First-principles data

## Pd-Cu-Ag compound Pd2Cu5Ag2 (space group C2/m, #12)
DFT-r2SCAN results
interband ε2 averaged over 800–2500 nm: 26

## BaZn2 (space group C2/m)
DFT-r2SCAN results
lightness (L*): 78
color coordinate a*: 5
CIE 1976 b* coordinate: 5
colour coordinate C* (CIELAB): 7

## Y-Rh-Ir-Zn compound Y3RhIr2Zn3 (space group P-62m, #189)
DFT-r2SCAN results
Drude plasma frequency: 3.76 eV
r.m.s. Fermi speed: 5.00 ×10⁵ m/s
electrical resistivity times electron MFP: 18.6 ×10⁻¹⁶ Ω m²
minimum plasma frequency: 3.68 eV
highest plasma frequency ωp in any direction: 3.93 eV
electrical resistivity times electron mean free path (ρ·λ) for transport along the best axis: 15.0 ×10⁻¹⁶ Ω m²

## CsPo2Tl3 (space group Immm, #71)
r2SCAN+rVV10 results
Tl–Tl nearest-neighbor distance: 3.15 Å
distance between the nearest thallium and polonium atoms: 3.25 Å
distance between the nearest cesium and polonium atoms: 3.94 Å